First-principles data

[PBEsol] cubic Ba2NiO6U (Fm-3m, cubic): shear modulus (Hill average) = 56.16 GPa, Young's modulus (Hill average) = 147.2 GPa, elastic constant C11 = 202.7 GPa, elastic constant C12 = 92.48 GPa, elastic constant C44 = 56.87 GPa, largest spin moment on one atom = 1.460 μB
[rMGGAC] orthorhombic MgP2Sr2 (Cmc2_1, orthorhombic): electron effective mass = 0.41 electron masses
[r2SCAN] Cu5Mg, thin (110)-oriented layer, about 10 Å thick ({311} on the underlying cubic axes), with Ag for the outermost Cu: density of states within about 0.2 eV of the Fermi level = 0.307 states/eV per atom
[MACE-MPA-0 (machine-learned potential)] rhombohedral C2HfTaV (R3m, rhombohedral), (11-20) slab, 9.3 Å film: surface energy = 2.3 J/m²
[r2SCAN+rVV10] tetragonal MnNbRuTi (P4mm, tetragonal), (110) slab, 6.4 Å film (remark: doubtful): magnetic moment = 0.4 μB per atom
[rVV10] rhombohedral GaS (R-3m, rhombohedral), Ti dopant on a Ga site (Ti_Ga), 1 in 14: net spin moment of the cell = 1 μB, largest spin moment on one atom = 0.711 μB
[HISS] Ti5NiGa4 (P4/mmm): density of states within about 0.2 eV of the Fermi level = 0.535 states/eV per atom
[PBEsol] rhombohedral O3RuSr (R-3m, rhombohedral): density of states within about 0.4 eV of the Fermi level = 0.595 states/eV per atom
[rMS-RPBEl] Sc4ZrPd5 (P4/mmm): density of states within about 0.4 eV of the Fermi level = 0.740 states/eV per atom
[LDA] tetragonal Ag2Au9Mn (P4/mmm, tetragonal), neutral interstitial O atom (O_i), 24-atom cell, from the pure elements (remark: not the ground state; doubtful: it includes the strain energy of another functional's geometry): formation energy = 0.5 eV
[r2SCAN] tetragonal PtS (P4_2/mmc, tetragonal), Rh dopant on a Pt site (Rh_Pt), 1 in 16: lattice constant a = 3.489 Å, lattice constant c = 6.129 Å, mean distance from the doped site to its 4 nearest neighbours = 2.331 Å, change in volume per atom = -0.101 %
[vdW-DF-cx] orthorhombic Ge2IrMn2Sc3Sn (Amm2, orthorhombic): density of states within about 0.4 eV of the Fermi level = 0.729 states/eV per atom, spin polarisation near the Fermi level = -27.60 %, largest spin moment on one atom = 3.300 μB
[r2SCAN] monoclinic Ge4Pd3Rh (Pm, monoclinic): density of states within about 0.4 eV of the Fermi level = 0.270 states/eV per atom
[r2SCAN] cubic FeNi2O4 (Fd-3m, cubic), Mg dopant on a Ni site (Mg_Ni), 25% Mg: mean distance from the doped site to its 6 nearest neighbours = 2.038 Å
[r2SCAN+D3(BJ)-ATM] orthorhombic AsIn3SSe2 (Pmn2_1, orthorhombic), (100) slab, 10.3 Å film: ionization energy = 5.7 eV
[r2SCAN] orthorhombic CdCu2GeSe2Te2 (Fmm2, orthorhombic): density of states within about 0.4 eV of the Fermi level = 0.102 states/eV per atom
[r2SCAN] tetragonal BaGe2Sn2 (I4/mmm, tetragonal), Ca dopant on a Ba site (Ca_Ba), 1 in 5: lattice constant a = 5.114 Å, lattice constant c = 10.76 Å, mean distance from the doped site to its 16 nearest neighbours = 3.747 Å, change in volume per atom = -1.604 %
[optB88-vdW] PtSbSe (Pmn21), (010) surface, 10.3 Å film: density of states within about 0.2 eV of the Fermi level = 0.689 states/eV per atom
[r2SCAN+D3(BJ)-ATM] triclinic Hg7Se2Te5 (P1, triclinic), Sb dopant on a Hg site (Sb_Hg) (site 5 of 7), 1 in 14: calculated widest gap near the Fermi level = 0.232 eV, calculated gap between filled and empty levels = 0.000 eV
[HSE06] orthorhombic Cl5Cs2IrO (Cmcm, orthorhombic), neutral vacancy on the Ir sublattice (V_Ir), 36-atom cell: calculated widest gap near the Fermi level = 1.940 eV, calculated gap between filled and empty levels = 0.071 eV, net spin moment of the cell = 5 μB, largest spin moment on one atom = 0.862 μB
[MACE-MPA-0 (machine-learned potential)] orthorhombic CP2Sc4 (Pbam, orthorhombic): formation energy = -1.1 eV per atom
[r2SCAN] orthorhombic O5Ta2 (Pmmn, orthorhombic), Ge dopant on an O site (Ge_O) (site 1 of 3), 5% Ge: lattice constant a = 3.737 Å, lattice constant b = 13.92 Å, lattice constant c = 3.828 Å, mean distance from the doped site to its 2 nearest neighbours = 2.434 Å, change in volume per atom = 2.981 %
[PET-OMat-S (machine-learned potential)] hexagonal Fe3SiY2 (P6_3/mmc, hexagonal): bulk modulus = 79 GPa
[SCAN] corundum-type In2O3 (R-3c, rhombohedral), Au dopant on an In site (Au_In), 1 in 12: net spin moment of the cell = 2 μB, largest spin moment on one atom = 0.907 μB
[EV93] monoclinic ordered LuTa0.5Nb0.5O4 (P2, monoclinic), Zr dopant on a Lu site (Zr_Lu) (site 2 of 2), 1 in 4: net spin moment of the cell = 0.996 μB, largest spin moment on one atom = 0.389 μB
[LDA] tetragonal AlCu2Y3 (P4/mmm, tetragonal), (110) slab, 4.9 Å film: density of states within about 0.2 eV of the Fermi level = 1.202 states/eV per atom
[HSE06] tetragonal GeO4Sr2 (I4/mmm, tetragonal): lattice constant a = 3.836 Å, lattice constant c = 12.34 Å, density = 5.703 g/cm³, mean distance to the nearest neighbour = 2.073 Å, mean distance from Ge to its 6 nearest neighbours = 1.909 Å
[HISS] rhombohedral Cu2Mg4Ni (R-3m, rhombohedral), (0001) slab, 21.0 Å film: calculated band gap = 0.0 eV
[HSE06] GaAl2As2Sb (Imm2), neutral As vacancy, 30-atom cell, from the pure elements (remark: doubtful: it includes the strain energy of another functional's geometry): formation energy = 4.3 eV
[HSE06] tetragonal AsSTh (P4/nmm, tetragonal), (100) slab, 7.9 Å film: ionization energy = 4.6 eV
[r2SCAN+D3(BJ)] rhombohedral P2S6Ti (R3, rhombohedral): electron effective mass = 1.60 electron masses
[rigid-ion Morse (force field)] Ca2ZnO3 (Immm), (001) surface, 14.5 Å film: surface energy = 1.5 J/m²